Simulation summary

When Cs$_3$Ca$_2$NpSe$_6$ in C2/m is calculated with r2SCAN+rVV10, the VB1–VB2 splitting in the spin channel of the VBM is 0.06 eV.